Computed values

* Sc2AsPS8 (P1): MACE-MPA-0+D3(BJ) (machine-learned potential) G_VRH 14.94 GPa, VRH-averaged elastic modulus E 38.47 GPa, highest Gamma-point phonon wavenumber of the calculated cell 563.4 1/cm, enthalpy of mixing ΔH_mix from the P1̄ end members ScPS₄ and ScAsS₄ 4.089 meV/atom, Hill-averaged Poisson ratio 0.287
* Cs₂AuCl (R3̄m, #166): vdW-DF2 formation energy -1.50 eV per atom
* MgCdZnS₃ (P6₃mc, #186): LDA theoretical VBM–CBM gap 1.67 eV
* HfSeTe (P3̄m1, #164): LDA theoretical VBM–CBM gap 0.00 eV
* AgZnVSO₃ (P1, #1): PBEsol G_VRH 10.21 GPa, VRH-averaged elastic modulus E 28.37 GPa, enthalpy of mixing ΔH_mix from the I4̄ end members AgZnVO₄ and AgZnVS₄ -26.42 meV/atom, Hill-averaged Poisson ratio 0.389, longitudinal wave velocity of the polycrystalline aggregate 3.579 km/s, transverse acoustic velocity vT in polycrystalline form 1.524 km/s
* TiMoPtAl₃ (Amm2, #38): PET-OMat-S (machine-learned potential) lowest optical phonon frequency at Γ (imaginary shown as negative) 119.9 1/cm
* HfTiWSn (P4mm, #99): PET-OMat-S (machine-learned potential) lowest optical phonon frequency at Γ (imaginary shown as negative) 111.3 1/cm
* RbScC₂O₆ (R3̄, #148): r²SCAN+D3(BJ) electron effective mass m* 1.10 m_0